Calculated properties

Task: estimate the rev-vdW-DF2//r2SCAN+rVV10 result for Mo(C₆H₆)₂/a-SiO₂ (dried surface, strained exposed Si, 1.4 free OH nm⁻²) (coverage 0.69 per nm², intact) (remark: the same calculation in r2SCAN+rVV10 missed its lab check; one small patch, and a learned potential made the glass; the surface is metastable, as it has a lower form).
Answer: E_ads (negative for stable adsorption) -0.92 eV